First-principles data

amorphous Ga2O3, Ga atom (bonded to 4 O; to 5 O without the defect; 2.29 Å from the defect) at an O vacancy (charge +2; the missing O was bonded to 3 Ga; nearest metals Ga at 2.3 Å, Ga at 2.3 Å, Ga at 2.5 Å, Ga at 3.1 Å and Ga at 3.1 Å) by r2SCAN meta-GGA (remark: such values missed their lab check; a learned potential made the glass) → quadrupole coupling C_Q of ⁷¹Ga 30.4 MHz, field-gradient asymmetry η 0.60
gallium zinc oxide (amorphous, 5 Ga per 1 Zn), Ga atom (bonded to 4 O; to 5 O without the defect; 2.54 Å from the defect) at interstitial H (charge -1; as a hydroxyl; nearest metals Ga at 2.4 Å, Ga at 2.5 Å, Ga at 2.6 Å, Ga at 3.1 Å and Ga at 3.2 Å) by r2SCAN meta-GGA (remark: such values missed their lab check; a learned potential made the glass; metals trap two of the electrons; includes a lasting rearrangement of the glass) → quadrupole coupling C_Q of ⁷¹Ga 25.0 MHz, field-gradient asymmetry η 0.43
gallium zinc oxide (amorphous, 1 Ga per 1 Zn), Ga atom (bonded to 4 O; 3.97 Å from the defect) at interstitial H (charge +1; as a hydroxyl; nearest metals Ga at 2.4 Å, Zn at 2.7 Å, Ga at 2.8 Å, Zn at 2.8 Å and Ga at 3.4 Å) by r2SCAN meta-GGA (remark: such values missed their lab check; a learned potential made the glass) → quadrupole coupling C_Q of ⁷¹Ga -9.0 MHz, field-gradient asymmetry η 0.74
indium gallium oxide (amorphous, 1 In per 5 Ga), Ga atom (bonded to 4 O; to 5 O without the defect; 2.77 Å from the defect) at interstitial H (charge -1; as H on metal; nearest metals In at 1.8 Å, In at 2.0 Å, Ga at 2.8 Å, Ga at 2.8 Å and In at 3.2 Å) by HSE06 on r2SCAN geometries (remark: such values missed their lab check; a learned potential made the glass; usually not the lowest form at this charge; includes a lasting rearrangement of the glass) → quadrupole coupling C_Q of ⁷¹Ga -21.5 MHz